Calculated properties

formula  space group  system  method  remark  result
α-cristobalite SiO₂(101) with OSi(CH3)3 and OH surface densities of 2.4 and 2.4 nm⁻², respectively  -  band of the antisymmetric Si-C stretch of CH3 bonded to Si (mixed with the rock of CH3 bonded to Si; motion of the slab's own bonds; one mode per cell) at the reacting site before the step O-H* + HfCl4 → O-HfCl3* + HCl, slab model with a cell area of 1.6 nm²  rev-vdW-DF2  such values missed their lab check in r2SCAN+rVV10; one of several forms of this termination; less sure, as it couples to atoms that were held  harmonic wavenumber 776 cm-1
the reaction CH3CH(CH3)OH* → CH3CH(CH2)OH* + H* on Ru(0001) precovered with 1.3 dmpd per nm²  -  1.59 nm² cell, dmpd: 2,4-dimethylpentadienyl  rev-vdW-DF2  this method missed its lab check on clean surfaces' barriers; the clean surface's cell may differ in width  energy of the transition state less that on the clean surface, both relative to the gas 0.23 eV
free-standing 4-cation-layer (0001) slab of hexagonal P-3m1 La₂O₃  -  Miller-indexed on a 3.9 × 3.9 × 6.1 Å cell, 2×2 surface supercell, 1 × (1 O → 2 F) on each face per 53 Å² cell  HSE06 on r2SCAN+rVV10 geometries  not checked against measurements; it may have no barrier to the lower form; only metastable; the k-mesh can miss a band edge  ionisation energy (face with the higher vacuum level) 6.38 eV; ionisation energy (face with the lower vacuum level) 6.30 eV; electron affinity (face with the higher vacuum level) 1.44 eV; electron affinity (face with the lower vacuum level) 1.37 eV; calculated band gap (counting any surface states) 4.94 eV
amorphous Ga₂O₃ (a-Ga₂O₃)  -  O atom (bonded to 3 Ga at 1.84 to 1.94 Å) (the 2nd highest in coupling of 3 such), non-defective cell, melt-quench realization 5  LAK on r2SCAN geometries  such values missed their lab check; a learned potential made the glass  quadrupole coupling C_Q of ¹⁷O 3.94 MHz
gaseous Mo(N(CH3)2)I3  -  -  ωB97M-V//ωB97X-D3(BJ)  -  ground-state spin multiplicity 3
reaction Ir(MeCp)(chd)(g) + 41/3 O2(g) → Ir(s) + 12 CO2(g) + 25/6 H2(g) + 10/3 H2O(g)  -  chd: 1,3-cyclohexadiene  r2SCAN+rVV10//rev-vdW-DF2  this method missed its lab check, putting depositions too far uphill  electronic reaction energy -55.20 eV; reaction free energy with each gas at 1 bar (200 °C) -58.25 eV; reaction free energy with each gas at 1 bar (300 °C) -58.80 eV; reaction free energy with each gas at 1 bar (400 °C) -59.38 eV
gaseous Rh((CH3)3CNH)(PF3)2  -  -  ωB97X-D3(BJ)  -  dipole moment 2.09 D
non-crystalline In–Ga–Zn oxide with [In]:[Ga]:[Zn] = 1:3:6  -  H atom (neighbours Zn at 1.59 Å (which has 3 O), Zn at 1.73 Å (4 O), Ga at 2.13 Å (3 O); nearest O at 2.43 and 2.59 Å) at an O vacancy with one H 2.3 Å away (charge 0; as H on metal; the missing O was bonded to 1 Ga and 2 Zn; the metals nearest to the vacant site are Ga at 1.7 Å, Zn at 1.8 Å, Zn at 2.2 Å, Zn at 2.6 Å and Ga at 3.2 Å)  LAK on r2SCAN geometries  a learned potential made the glass; this form is never the stable one in HSE06  net s spin on the atom (in its PAW sphere) 0.051 electrons
non-crystalline In–Ga–Zn oxide with [In]:[Ga]:[Zn] = 1:1:4  -  Zn atom (bonded to 4 O; 3.24 Å from the defect) at an O vacancy (charge 0; the missing O was bonded to 1 Ga and 2 Zn; nearest metals Ga at 1.5 Å, Zn at 1.7 Å, Zn at 2.2 Å, Zn at 3.1 Å and Zn at 3.2 Å)  HSE06 on r2SCAN geometries  such values missed their lab check; a learned potential made the glass; the sign means little, as η is near 1  quadrupole coupling C_Q of ⁶⁷Zn 15.8 MHz
AlI₂ adsorbed on the mixed aluminum/cobalt-terminated (110) face of CoAl already covered with 6.6 chlorine atoms per square nanometer  -  periodic surface cell of 0.91 square nanometres  rev-vdW-DF2  this method missed its lab check on clean surfaces; an adsorbed state may be short-lived; a bond is so stretched that an adsorbate may be little more than its pieces  change in adsorption energy from the clean surface (positive if weaker) 1.19 eV
non-crystalline In-Zn oxide of metal composition In:Zn = 1:1  -  O atom (neighbours Zn at 1.90 Å (which has 4 O), Zn at 1.91 Å (4 O), Zn at 1.94 Å (4 O), Zn at 2.36 Å (5 O)), non-defective cell, melt-quench realization 5  r2SCAN meta-GGA  not checked against measurements; a learned potential made the glass  initial-state O 1s binding-energy shift (relative to its element's mean in the defect-free film) -0.57 eV
BAs (F-43m) with S on 6.25% of the As sites (2.3×10²¹ cm⁻³)  -  periodic array of neutral dopants, at the undoped r2SCAN lattice, no spin-orbit coupling  HSE06 on r2SCAN geometries  this method missed its lab check  optical effective mass of the electrons 0.399 m_e; unscreened plasma energy 2.81 eV
SiO₂ with an underlying Si₃N₄ layer  -  N atom (bonded to 1 B at 1.49 Å and 2 Si at 1.77 Å; bonded to the added B; 5.2 Å into the amorphous Si3N4 from the interface) at a Si dangling bond (backed by three N) with B in place of the Si (charge -2; 6.6 Å into the amorphous Si3N4 from the interface) in a stack  r2SCAN ΔSCF on HSE06 geometries  atoms' shifts narrowly missed their lab check; one small model of the interface; its carriers may lie in a trap of the stack's own  core-level N 1s binding-energy shift (relative to the same atom without the defect) -1.11 eV
m-ZrO₂  -  complex of substitutional F on the O site and substitutional Nb on the Zr site (FO–NbZr), charge +1, spin 1/2, on the O site with 3 Zr at a mean 2.09 Å, about C1 symmetry, nucleus: Nb with 6 O at 1.99 to 2.22 Å and 1 F at 2.23 Å, part of the defect and with the most spin  HSE06 hybrid DFT  transition-metal guests' couplings missed their lab check; much of the isotropic part may be the PAW potential's error; the PAW potential put a test molecule's isotropic part far off; the orbital term is left out, and may be large  isotropic ⁹³Nb hyperfine coupling a -282 MHz
short-circuited Pt(111)/Hf₀.₅Zr₀.₅O₂(111)/Pt(111) capacitor with the film in the ferroelectric Pca2_1 phase  -  6 cation planes thick, ordered alloy, fcc Pt strained to fit the film, abrupt single-domain model, polarization counted from cubic fluorite, with Ta in place of all the outermost cations and 1/2 O added for each outermost cation at its top interface, polarized away from the top interface, planes counted from the interface that the polarization points away from  r2SCAN+rVV10  not checked against measurements; an electrode reconstructed  density of states at the Fermi level in cation plane 1 0.032 per eV per cation; density of states at the Fermi level in cation plane 2 0.0014 per eV per cation; density of states at the Fermi level in cation plane 3 7.3e-05 per eV per cation; density of states at the Fermi level in cation plane 4 0.00017 per eV per cation; density of states at the Fermi level in cation plane 5 0.0030 per eV per cation; density of states at the Fermi level in cation plane 6 0.045 per eV per cation
MgO  Fm-3m  Sc on Mg's site, charge +1, atom: Mg with 6 O at 2.07 to 2.14 Å, 3.0 Å from the defect  r2SCAN ΔSCF  such values missed their lab check, which had only other elements; the frozen core may make Mg's shifts 10 to 20% too large  core-level Mg 2p binding-energy shift (relative to the perfect crystal) 0.45 eV; initial-state part of the Mg 2p shift (relative to the perfect crystal) 0.47 eV; final-state (screening) part of the Mg 2p shift (relative to the perfect crystal) -0.02 eV
zinc-blende GaAs  F4̄3m, #216  V_Ga-mediated Hf_Ga diffusion, path: the lowest for long-range travel, charge -2  HSE06 hybrid DFT  -  migration barrier 1.95 eV
HfZrO₄  Pc, #7  complex of substitutional Ga on the Hf site and substitutional Sc on the Hf site (GaHf–ScHf), polar orthorhombic phase, Hf and Zr in alternate (001) planes, charge -1, spin 1/2, about C1 symmetry, nucleus: Zr with 7 O at 2.02 to 2.34 Å, 2.34 Å from the atom with the most spin  DD-PBE0 on HSE06 geometries  this charge is never the stable one; the isotropic part lacks core polarization  axial ⁹¹Zr hyperfine coupling b (A∥ = a + 2b) -0.39 MHz
amorphous InGaZnO4  -  reaction Ga-O + CH3OH → Ga-OCH3 + H-O of one molecule with one Ga-O bond, at the bond with the lowest transition state found  r2SCAN+rVV10  barely checked against measurements; a learned potential made the glass; probably about 0.2 eV too low, to judge by coupled cluster on molecules; the search is unsure in glasses with a metal; the molecule may have easier ways to react; includes the molecule's move from another atom, where it may react more easily  activation barrier (from the molecule's lowest state beside the bond) 0.20 eV
Si(100)-(2×1), with one NH2 and one H on each dimer, and every NH2 on the same side of the row  -  surface Si atom (bonded to 3 Si, and to Si of the adsorbate; 1.7 Å below the adsorbate-free surface's top heavy atom) beside reacted Si2H6 (split into H5NSi (with NH2 from the slab, with no bond to the surface) and SiH3 (on Si)), coverage 0.85 per nm²  r2SCAN on r2SCAN+rVV10 geometries  other products may be lower  Bader charge of Si (ground state) 0.01 e; Bader charge of Si (with the core hole, counting its charge) -1.50 e
non-crystalline In-Ga oxide of metal composition In:Ga = 1:5  -  O atom (bonded to 3 Ga; 2.82 Å from the defect) at an O vacancy holding one H (charge -1; as H on metal; the missing O was bonded to 3 Ga; nearest metals Ga at 1.8 Å, Ga at 1.8 Å, Ga at 2.6 Å, Ga at 3.4 Å and Ga at 3.5 Å)  LAK on r2SCAN geometries  such values missed their lab check; a learned potential made the glass; metals trap two of the electrons, and in HSE06 such forms are almost never as stable as charge +1; includes a lasting rearrangement of the glass  quadrupole coupling C_Q of ¹⁷O 5.24 MHz
clean Al(111) surface after addition of 4.8 Br/nm²  -  recoil ejection of AlBr from the surface, kick along the outward normal to the group AlBr as a whole with ligands that it shared with its neighbours, which has 7 Al-Al and 1 Br-Al bonds to the surface and whose Al lies 3.38 Å below the highest atom, 0.83 nm² cell at 0 K  PBEsol on r2SCAN geometries  the same calculation in r2SCAN missed its lab check on differences between elements' cohesive energies  frozen-atom removal energy (to take neutral AlBr far away with every atom frozen) 2.98 eV
amorphous In-Ga oxide (In:Ga = 1:1)  -  O atom (bonded to 1 In and 2 Ga at 1.87 to 2.06 Å), defect-free, quenched sample 6  r2SCAN with semicore states  such values missed their lab check; a learned potential made the glass  quadrupole coupling C_Q of ¹⁷O 3.84 MHz
HfO₂(1̄11) (monoclinic, hydroxylated, terminal OH 2.3/nm², bridging OH 2.3/nm²)  -  band of the C-H stretch of CH bonded to two C and Ru (4 modes per cell) at the reacting site after the step O-H* + Ru(EtCp)(dmpd) → O-Ru(EtCp)* + Hdmpd (dmpd = 2,4-dimethylpentadienyl), slab model with a cell area of 1.3 nm²  DFT (PBEsol)  the product may have lower forms  mean length of the stretching bonds 1.093 Å